First-principles data

Compound; Symmetry; Case; Theory; Remark; Highest Γ-point phonon frequency [cm-1]
LuTi2Ga4; I4/mmm, tetragonal; +2.4% strain applied along the [001] axis; HSE; without LO-TO splitting; 285
ordered Zr0.5Ti0.5VSi; P4mm, tetragonal; -; HSE; without LO-TO splitting; 413
HfCu2; P6/mmm, hexagonal; biaxially strained by +2.25% in the (0001) plane; GGA-PBEsol; without LO-TO splitting; 221
Y3Ir2Cu; P4/mmm, tetragonal; -; MACE-MPA-0 (machine-learned potential); without LO-TO splitting; 180
ZrIrNiSi2; I-4m2, tetragonal; -; GGA-PBEsol; without LO-TO splitting; 544
KPN2; Fd-3m, cubic; -; PET-OMat-S (machine-learned potential); without LO-TO splitting; 1265
Rb3BAs2; C2/c, monoclinic; P = 3 GPa; GGA-PBEsol; without LO-TO splitting; 1016
SrNi; P63/mmc, hexagonal; at the lattice parameters of BaNi; GGA-PBEsol; "doubtful; without LO-TO splitting"; 269